First-principles data

compound, space group, system, method, result
LuAl, "Pm-3m, No. 221", -, DFT (LDA), density of states within about 0.2 eV of the Fermi level 0.379 states/eV per atom; mean Fermi velocity 6.418 10⁵ m/s; shear modulus (Hill average) 41.08 GPa; Young's modulus (Hill average) 104.9 GPa; elastic constant C11 95.83 GPa; elastic constant C12 69.83 GPa
SrPbMgO2ICl, "Cm, No. 8", fixed SrPbCdO2ICl cell, HISS+SOC, calculated band gap 3.79 eV
BaAgGa6, "P4/mmm, No. 123", -, optB88-vdW, density of states within about 0.2 eV of the Fermi level 0.322 states/eV per atom
CsRbCd2P2, "P4mm, No. 99", -, DFT-PBEsol, mean electron effective mass 0.26 m_e